[PET-OMAD-S (machine-learned potential)] Cd2Hg3ZnS6 (space group P3m1), neutral Hg vacancy (site 2 of 3), 48-atom cell, from the pure elements: formation energy = 2.27 eV
[PBEsol] AuGa5Te8 (space group C2), neutral Ga vacancy (site 4 of 4), 56-atom cell, from the pure elements: formation energy = 1.72 eV
[HSE06] Zr-Pd-Zn compound ZrPdZn11 (space group P-1), neutral vacant Zn site (Va_Zn) (next to 2 Pd and 8 Zn), 26-atom cell, from the pure elements (remark: doubtful: it includes the strain energy of another functional's geometry): formation energy = 0.95 eV
[PET-OMat-S (machine-learned potential)] AlGaNi2Co2Ti2 (space group P-4m2), neutral Co antisite on the Ga site (Co_Ga), 32-atom cell, from the pure elements: formation energy = 1.39 eV
[PBEsol] YRh3P (space group I4mm), neutral P interstitial, 25-atom cell, from the pure elements: formation energy = 0.27 eV
[PBEsol] Y6As5S (space group C2/m), neutral vacant Y site (Va_Y) (site 1 of 2), 36-atom cell, from the pure elements: formation energy = 5.13 eV
[PET-MAD-S 1.6 (machine-learned potential)] zirconium tungsten aluminum carbide (Zr3W3Al2C4) (space group P-3m1), neutral C antisite on the Al site (C_Al), 48-atom cell, from the pure elements: formation energy = 4.06 eV
[r2SCAN] Pd-Au-In compound Pd12AuIn3 (space group P4/mmm), neutral vacant Pd site (Va_Pd) (site 3 of 5), 32-atom cell, from the pure elements: formation energy = 1.10 eV
[PBEsol] magnesium lead manganese oxide (Mg2PbMnO6) (space group R3), neutral vacant Mg site (Va_Mg) (site 2 of 2), 40-atom cell, from the pure elements: formation energy = 7.26 eV
[r²SCAN+SOC] Sc2Au2Zn3 (space group C2/m), neutral Zn interstitial, 28-atom cell, from the pure elements (remark: doubtful: it includes the strain energy of another functional's geometry): formation energy = 0.71 eV
[HSE06] calcium platinum aluminum germanide (Ca2Pt3AlGe4) (space group P-4m2), neutral vacant Pt site (Va_Pt) (8-fold site), 30-atom cell, from the pure elements (remark: doubtful: it includes the strain energy of another functional's geometry): formation energy = 2.23 eV
[vdW-DF2] Nb-Mo compound Nb3Mo13 (space group Pm-3m), neutral vacant Mo site (Va_Mo) (site 4 of 4), 32-atom cell, Mo-rich (remark: doubtful: it includes the strain energy of another functional's geometry): formation energy = 2.12 eV
[LAK] In6P5As (space group Pmm2), neutral vacant P site (Va_P) (site 3 of 3), 24-atom cell, from the pure elements (remark: doubtful: it includes the strain energy of another functional's geometry): formation energy = 2.73 eV
[HSE06] Mg-Au-Ga compound Mg4Au3Ga (space group P4/mmm), neutral Au antisite on the Ga site (Au_Ga), 32-atom cell, from the pure elements (remark: doubtful: it includes the strain energy of another functional's geometry): formation energy = -1.16 eV
[WC] Zn-Al compound ZnAl (space group P4/nmm), neutral Al antisite on the Zn site (Al_Zn), 32-atom cell, Al-rich (remark: doubtful: it includes the strain energy of another functional's geometry): formation energy = 0.01 eV
[r²SCAN+rVV10] calcium copper zinc germanide (Ca2Cu4ZnGe3) (space group P-4m2), neutral vacant Ge site (Va_Ge) (5-fold site), 30-atom cell, from the pure elements: formation energy = 2.00 eV
[mBEEF] Nb-Mo compound Nb7Mo (space group P4/mmm), neutral vacant Nb site (Va_Nb) (site 2 of 4), 32-atom cell, Nb-rich (remark: doubtful: it includes the strain energy of another functional's geometry): formation energy = 3.05 eV
[r2SCAN] Ta-Nb-W compound Ta3NbW8 (space group P3m1), neutral vacant Ta site (Va_Ta) (next to 1 Nb and 7 W), 36-atom cell, from the pure elements: formation energy = 4.05 eV
[r²SCAN+rVV10] Zr-Ti-Ni compound Zr2TiNi9 (space group P4/mmm), neutral vacant Zr site (Va_Zr), 48-atom cell, from the pure elements: formation energy = 3.16 eV
[PBEsol] thallium manganese tin telluride (Tl2MnSnTe4) (space group I-42m), neutral vacant Mn site (Va_Mn), 32-atom cell, from the pure elements (remark: not the ground state): formation energy = 0.78 eV
[r2SCAN] calcium tin selenide (Ca3SnSe4) (space group Cmmm), neutral O interstitial (O_i), 32-atom cell, from the pure elements: formation energy = -0.84 eV
[r2SCAN] Hf-Zr-Fe compound HfZrFe4 (space group F-43m), neutral vacant Hf site (Va_Hf), 24-atom cell, from the pure elements: formation energy = 3.50 eV
[LDA] Ti-Co-Al compound TiCoAl (space group Cmcm), neutral vacant Ti site (Va_Ti), 36-atom cell, from the pure elements (remark: doubtful: it includes the strain energy of another functional's geometry): formation energy = 3.06 eV
[TM] Co3C2Se2O10 (space group C2/m), neutral Co antisite on the Se site (Co_Se), 34-atom cell, from the pure elements (remark: doubtful: it includes the strain energy of another functional's geometry): formation energy = 1.45 eV
[r²SCAN+rVV10] Mo3TaS7Te (space group P3m1), neutral vacant Mo site (Va_Mo) (site 3 of 3), 36-atom cell, from the pure elements: formation energy = 6.80 eV
[PBEsol] CrPt5P (space group P4/mmm), neutral Cr vacancy, 28-atom cell, from the pure elements: formation energy = 1.40 eV
[vdW-DF2] AlGaAsSb (space group P1), neutral As antisite on the Al site (As_Al) (site 1 of 3), 36-atom cell, from the pure elements (remark: doubtful: it includes the strain energy of another functional's geometry): formation energy = 2.39 eV
[WC] TiSiO4 (titanium orthosilicate) (space group F-43m), neutral vacant Si site (Va_Si), 24-atom cell, from the pure elements: formation energy = 15.80 eV
[PBEsol] Hf-Ta-Fe compound HfTaFe4 (space group P-3m1), neutral Ta antisite on the Fe site (Ta_Fe) (site 3 of 3), 36-atom cell, from the pure elements (remark: doubtful): formation energy = 0.92 eV
[BEEF-vdW] CuTa4Te4Se4 (space group I-4m2), neutral vacant Te site (Va_Te), 26-atom cell, from the pure elements (remark: doubtful: it includes the strain energy of another functional's geometry): formation energy = 1.86 eV
[HSE06] lanthanum indium oxide (La3InO3) (space group C2/m), neutral C interstitial (C_i), 28-atom cell, from the pure elements (remark: doubtful: it includes the strain energy of another functional's geometry): formation energy = 1.89 eV
[SevenNet-0+D3(BJ) (machine-learned potential)] lanthanum zirconium oxide (La2ZrO5) (space group Cmcm), neutral Li interstitial (Li_i), 32-atom cell, from the pure elements: formation energy = -0.89 eV